binary-encounter-Bethe (BEB) theory on Hartree-Fock orbitals with an ωB97M-V threshold run on gaseous TaMe4, name: tetramethyltantalum (remark: not checked against measurements; Hartree-Fock's electronic state may differ from DFT's; a structure keeps a stray imaginary mode) finished: Maxwellian electron-impact ionization rate coefficient at Te = 2 eV = 1e-15 m³/s, Maxwellian electron-impact ionization rate coefficient at Te = 3 eV = 5.4e-15 m³/s, Maxwellian electron-impact ionization rate coefficient at Te = 5 eV = 2.8e-14 m³/s, Maxwellian electron-impact ionization rate coefficient at Te = 10 eV = 1.3e-13 m³/s